Simulation summary

DFT (r2SCAN) predicts that Ba2Sn2Te in R-3m (element: Sn) has a span of ¹¹⁹Sn chemical isomer shifts among the tin sites of 0.00 mm/s and a ΔEQ(¹¹⁹Sn) of 0.87 mm/s.